Simulation summary

With PBEsol, we obtain for an As_Te center in MnTe₂ [Pa3̄] (1 out of 16) (remark: not the ground state) a density of states within about 0.4 eV of the Fermi level of 0.934 states/eV per atom, a spin polarisation near the Fermi level of -35.75 %, a net spin moment of the cell of 20.43 μB and a largest spin moment on one atom of 2.970 μB.

Calculations on a neutral V_Si center (site 3 of 4) in CGe₃Si₄ [R3m] (supercell size: 32 atoms) with r2SCAN yield a density of states within about 0.4 eV of the Fermi level of 0.179 states/eV per atom.

Calculations on MoNbSe₂Te₂ [P6̄m2] with rVV10 (remark: doubtful) yield a density of states within about 0.4 eV of the Fermi level of 0.502 states/eV per atom.

With r2SCAN, we obtain for a Sn_Ge center (site 1 of 4) in Ge₄MoNb [Pmc2₁] (x_Sn = 12.5%) a density of states within about 0.4 eV of the Fermi level of 0.378 states/eV per atom.